Crystal	System	Method	Remark	Intrinsic coercive field from the path's steepest slope (forward) [MV/cm]	Intrinsic coercive field from the path's steepest slope (backward) [MV/cm]
polar orthorhombic (Pca21) Hf0.5Zr0.5O2 with Zn on 3.12% of the cation sites and compensating vacancies on 1.56% of the O sites	(111) film at -2% biaxial strain, one quasi-random Zr16Hf15ZnO63 cell, uniform polarization reversal with oxygen crossing the cation planes, through Pbcm	DFT-PBEsol	the same calculation in r2SCAN+rVV10 missed its lab check; real films switch at far lower fields	15.3	15.6
Pca2₁ HfO2 with Y on 6.25% and Mo on 3.12% of the cation sites	stress-free, one Hf29Y2MoO64 SQS, homogeneous ferroelectric reversal, oxygen shifting across the cation planes via the Pbcm phase	DFT (LDA)	the same calculation in r2SCAN+rVV10 missed its lab check; real films switch at far lower fields	18.9	19.0
wurtzite GaN alloyed with Ca and Hf at 16.7% and 16.7% of the cation sites, respectively	ε = -2% (biaxial), (0001) film, Ga32Ca8Hf8N48 SQS supercell, collective wurtzite-to-wurtzite inversion via the layered-hexagonal geometry	r2SCAN+rVV10	this method missed its lab check; real films switch at far lower fields	32.3	38.0
Pca2₁ HfO2 with Sr on 3.12% and Mo on 3.12% of the cation sites	unstressed, one Hf30SrMoO64 SQS, uniform polarization inversion, polar → tetragonal → reversed polar	r2SCAN+rVV10	this method missed its lab check; real films switch at far lower fields	14.0	12.8
Pca2₁ Hf0.5Zr0.5O2 with Zn on 6.25% and W on 6.25% of the cation sites	stress-free, one Hf14Zr14Zn2W2O64 SQS, homogeneous ferroelectric reversal, oxygen shifting across the cation planes via the Pbcm phase	r2SCAN+rVV10	this method missed its lab check; real films switch at far lower fields	14.9	13.9
Pca2₁ HfO2 with Mg on 3.12% and W on 3.12% of the cation sites	stress-free, one Hf30MgWO64 SQS, homogeneous ferroelectric reversal, oxygen shifting across the cation planes via the Pbcm phase	DFT-PBEsol	the same calculation in r2SCAN+rVV10 missed its lab check; real films switch at far lower fields	19.2	20.4
wurtzite GaN with Ca on 16.7% of the cation sites and Sn on 16.7% of the cation sites	stress-free, one quasi-random Ga32Ca8Sn8N48 cell, uniform polarization reversal through the layered hexagonal structure	DFT-r2SCAN	the same calculation in r2SCAN+rVV10 missed its lab check; real films switch at far lower fields	31.5	30.6
polar o-ZrO2 with 3.12% of the cations replaced by Zn and 1.56% of the O sites left vacant as compensation	biaxially strained (0%) (001) film, single Zr31ZnO63 SQS, coherent polarization reversal through the tetragonal structure	DFT-PBEsol	the same calculation in r2SCAN+rVV10 missed its lab check; real films switch at far lower fields	8.2	6.7